With DFT (PBE), we obtain for gray antimony (Sb) (at 3 gigapascals) a (V − V0)/V0 of -6.884 %.

With DFT (PBE), we obtain for hexagonal Ni2Ge (space group P6_3/mmc, #194) (at 15 gigapascals) a (V − V0)/V0 of -6.868 %.

Calculations on hexagonal In2GaAlO6 (space group P-6m2, #187) (at 9 gigapascals) with DFT (PBE) yield a (V − V0)/V0 of -4.524 %.

Calculations on GeSi3C3Sn (space group P3m1) (at 1 GPa) with rev-vdW-DF2 yield a (V − V0)/V0 of -0.904 %.

With DFT (PBE), we obtain for tetragonal AgIn2 (space group I4/mmm, #139) (at 2 gigapascals) a (V − V0)/V0 of -3.745 %.

Calculations on rhombohedral B6N5As (space group R32, #155) (at 3 gigapascals) with rev-vdW-DF2 yield a (V − V0)/V0 of -6.743 %.

With PBE+D3(BJ), we obtain for trigonal PtSeTe (space group P3m1, #156) (at 1.5 gigapascals) a (V − V0)/V0 of -1.920 %.

Calculations on layered perovskite La2Ag2Ti3O10 (at 10 gigapascals) with DFT-LDA yield a (V − V0)/V0 of -5.449 %.

Calculations on rhombohedral IrCo3GeSi3 (space group R3, #146) (at 2.5 gigapascals) with DFT (PBE) yield a (V − V0)/V0 of -1.144 %.

Calculations on tetragonal BaCuSnO4 (space group I4mm, #107) (at 2.5 gigapascals) with DFT (PBEsol) yield a (V − V0)/V0 of -1.859 %.

Calculations on tetragonal K2TiMoO6 (space group P4/mmm, #123) (at 15 gigapascals) with DFT (r2SCAN) yield a (V − V0)/V0 of -6.959 %.

With DFT (PBEsol), we obtain for YAl2Si2 (space group P-3m1) (at 8 GPa) a (V − V0)/V0 of -7.820 %.

With PBE+D3(BJ), we obtain for hexagonal B2NP (space group P-6m2, #187) (at 3 gigapascals) a (V − V0)/V0 of -7.439 %.

With DFT (PBEsol), we obtain for CaMgOS (space group R3m) (at 2.5 GPa) a (V − V0)/V0 of -2.684 %.

Calculations on hexagonal GaN (at 5 gigapascals) with DFT (PBE) yield a (V − V0)/V0 of -2.722 %.

With DFT (PBEsol), we obtain for trigonal Sn6O (space group P-31m, #162) (at 2 gigapascals) a (V − V0)/V0 of -3.038 %.

Calculations on MnFeNi6 (space group P4/mmm) (at 10 GPa) with DFT (PBEsol) yield a (V − V0)/V0 of -4.228 %.

Calculations on tetragonal Sr2TiZrO6 (space group P4/mmm, #123) (at 3 gigapascals) with DFT (PBEsol) yield a (V − V0)/V0 of -1.660 %.

Calculations on tetragonal La2MnHfO6 (space group P4/mmm, #123) (at 6 gigapascals) with DFT (PBEsol) yield a (V − V0)/V0 of -3.083 %.

With DFT (PBEsol), we obtain for ilmenite-type SnMnO3 (at 2.5 gigapascals) a (V − V0)/V0 of -1.582 %.

Calculations on CdHgSTe (space group P4/mmm) (at 3 GPa) with DFT (PBEsol) yield a (V − V0)/V0 of -3.957 %.

With r²SCAN+D3(BJ), we obtain for tetragonal SrPbBr4 (space group P4/nmm, #129) (at 4 gigapascals) a (V − V0)/V0 of -13.26 %.

With DFT (r2SCAN), we obtain for tetragonal ordered W0.5Mo0.5O3 (space group P4/nmm, #129) (at 5 gigapascals) a (V − V0)/V0 of -3.267 %.

Calculations on rhombohedral InAlSe3 (space group R-3c, #167) (at 6 gigapascals) with DFT (PBE) yield a (V − V0)/V0 of -8.531 %.

Calculations on trigonal IrCo2 (space group P-3m1, #164) (at 5 gigapascals) with DFT (PBEsol) (remark: not the ground state) yield a (V − V0)/V0 of -1.776 %.

With PBE+D3(BJ), we obtain for trigonal MoReS4 (space group P-3m1, #164) (at 4 gigapascals) a (V − V0)/V0 of -5.710 %.

Calculations on Li3SeS2 (space group P4/mmm) (at 15 GPa) with DFT (PBE) yield a (V − V0)/V0 of -18.69 %.

With DFT (PBEsol), we obtain for CaCu5-type LaCo5 (at 12 gigapascals) a (V − V0)/V0 of -6.755 %.

Calculations on tetragonal Sr2HfZrO6 (space group P4/mmm, #123) (at 2.5 gigapascals) with DFT (PBEsol) yield a (V − V0)/V0 of -1.413 %.

With DFT (PBEsol), we obtain for trigonal ZrMoN2 (space group P-3m1, #164) (at 2.5 gigapascals) a (V − V0)/V0 of -0.824 %.

Calculations on rhombohedral BaAl2PbO6 (space group R32, #155) (at 12 gigapascals) with DFT (PBE) yield a (V − V0)/V0 of -6.882 %.

Calculations on α-SeBr (at 8 gigapascals) with rev-vdW-DF2 yield a (V − V0)/V0 of -21.59 %.